crystal; symmetry; case; functional; remark; A_iso(⁶⁹Ga) [MHz]; Ga-69 dipolar hyperfine constant A_dip (A∥ = A_iso + 2A_dip) [MHz]
alpha-gallium nitride; -; Mg-for-Ga substitution complexed with a N-site vacancy (Mg_{Ga}–V_{N}), charge +1, spin 1/2, about Cs symmetry, nucleus: Ga with 4 N at 1.93 to 1.98 Å, 3.06 Å from the atom with the most spin, mean of 2 alike, the lower in isotropic coupling's size of 2 such; HSE; "this charge is never the stable one; rough, as it's sensitive to the k-mesh; the isotropic part lacks core polarization"; 21.2; 1.75
beta-gallium(III) oxide; -; C-for-O substitution complexed with an O-site vacancy (C_{O}–V_{O}), charge +1, spin 1/2, on the O site with 3 Ga at a mean 1.91 Å and the O site with 4 Ga at a mean 2.01 Å, about Cs symmetry, nucleus: Ga with 4 O at 1.88 to 2.17 Å and 1 C at 1.91 Å, 1.91 Å from the atom with the most spin, mean of 2 alike; HSE; "this charge is never the stable one; the isotropic part lacks core polarization"; -203; 4.05
IGZO (InGaZnO4); P2/m; Zn-site vacancy complexed with a Zn-site vacancy (V_{Zn}–V_{Zn}), Ga and Zn ordered in rows, charge -1, spin 1/2, about C1 symmetry, nucleus: Ga with 5 O at 1.88 to 2.06 Å, 2.89 Å from the atom with the most spin; PBEsol on HSE06 geometries; the isotropic part lacks core polarization; -53.6; 1.80